Calculated properties

PBEsol on r2SCAN geometries run on cubic RuSi (space group Pm-3m), Hf dissolved, rich limits from the elemental reference phases or the onset of spontaneous vacancy formation, neglecting secondary compound phases (remark: the same calculation in r2SCAN missed its lab check) finished: equilibrium E_a for Si-vacancy-assisted diffusion from the ground-state site, Ru-rich = 3.70 eV, equilibrium activation energy Q for diffusion via Si vacancies in the Si-rich limit, measured from its lowest-energy site = 4.62 eV
optB86b-vdW on r2SCAN geometries run on ZrSi2 (space group Cmcm), dissolved Rh, rich limits set by the pure elements or spontaneous vacancies, ignoring other compounds (remark: the same calculation in r2SCAN missed its lab check) finished: equilibrium E_a for Si-vacancy-assisted diffusion from the ground-state site, Zr-rich = 1.63 eV, equilibrium activation energy Q for diffusion via Si vacancies in the Si-rich limit, measured from its lowest-energy site = 3.34 eV
r²SCAN run on orthorhombic RhSi (space group Pnma), K dissolved, rich limits from the elemental reference phases or the onset of spontaneous vacancy formation, neglecting secondary compound phases (remark: this method missed its lab check; this route is in doubt) finished: equilibrium E_a for Si-vacancy-assisted diffusion from the ground-state site, Rh-rich = 2.00 eV, equilibrium activation energy Q for diffusion via Si vacancies in the Si-rich limit, measured from its lowest-energy site = 4.90 eV
optB86b-vdW on r2SCAN geometries run on orthorhombic TiSi (space group Pnma), Mg dissolved, rich limits from the elemental reference phases or the onset of spontaneous vacancy formation, neglecting secondary compound phases (remark: the same calculation in r2SCAN missed its lab check; this route is in doubt) finished: equilibrium E_a for Si-vacancy-assisted diffusion from the ground-state site, Ti-rich = 3.99 eV, equilibrium activation energy Q for diffusion via Si vacancies in the Si-rich limit, measured from its lowest-energy site = 7.38 eV